Calculated properties

crystal & space group & method & average volume per atom [Å³/atom] \\
\hline
Ag$_{3}$Co$_{3}$Sb$_{2}$ & P4mm, no. 99 & PET-OMat-S (machine-learned potential) & 17 \\
SbGa$_{2}$P$_{2}$As & Imm2, no. 44 & DFT-PBE & 24 \\
Cu$_{2}$ZnO$_{3}$ & P4/nmm, no. 129 & rev-vdW-DF2 & 13 \\
GaInS$_{2}$ & P4/mmm, no. 123 & MACE-MPA-0 (machine-learned potential) & 21 \\